Simulation summary

Ba<sub>2</sub>Sn<sub>2</sub>HfZr<sub>3</sub>O<sub>12</sub> [Cm, no. 8]
functional: PBEsol
electron effective mass m*: 0.78 m_0

GaSe, gallium-site silicon in a sheet, 1/18 substitution
functional: PBEsol
substitutional energy: 1.74 eV

MgGeP<sub>2</sub>(010) surface [Pna2<sub>1</sub>, no. 33], 4.1 Å thick film
functional: PBE+D3(BJ)
ionization energy: 5.58 eV

BiSbTe3 [R3m], sheet, 1 layer
functional: r²SCAN
remark: doubtful: it includes the strain energy of another functional's geometry
formation enthalpy: -0.18 eV atom⁻¹

Hf<sub>2</sub>CoAuSn<sub>2</sub> [R3m, no. 160], cobalt-site nickel, 1/4 substitution
functional: PBEsol
remark: doubtful
total spin moment m<sub>s</sub> of the cell: 0.172 μB
largest on-site spin moment: 0.019 μB

Rh(111) surface [Fm-3m, no. 225], 10.9 Å thick film
functional: rev-vdW-DF2
surface energy γ: 2.45 J m⁻²

C, substitutional fluorine impurity in a sheet, 1/32 substitution
functional: PW91
remark: doubtful
total spin moment m<sub>s</sub> of the cell: 0.332 μB
largest on-site spin moment: 0.049 μB

SnGeSeTe [P21/m], sheet, 4 layers
functional: LDA (VWN)
calculated band gap: 0.57 eV